Computed values

Q: What does LAK on r2SCAN geometries give for an O atom (bonded to 2 In, 1 Ga and 1 Zn; 3.93 Å from the defect) at interstitial H (charge -1; as a hydroxyl; nearest metals Ga at 2.4 Å, Ga at 2.5 Å, Zn at 2.8 Å, Ga at 2.9 Å and Ga at 3.1 Å) in amorphous InGaZnO4 (remark: such values missed their lab check; a learned potential made the glass; metals trap two of the electrons, and in HSE06 such forms are almost never as stable as charge +1)?
A: The ¹⁷O QCC (C_Q) is -1.84 MHz.